When a hexagonal GdPt2In(10-10) slab [#194] (7.9 Å thick film) is calculated with PBEsol+SOC, the WF is 3.91 eV.
When Al_Ir in orthorhombic CuNiIrS4 [#74] (sublattice concentration 1/4) is calculated with HSEsol (remark: doubtful: the average over energy may be far from the value at the Fermi level itself, and can even change the other way), the density of states N(E) averaged over approximately E_F ± 0.4 eV is 0.168 states/eV per atom.